At the DFT-PBEsol level, rhombohedral V2GaC in R3m, No. 160 shows a ΘD (elastic) of 663.0 K.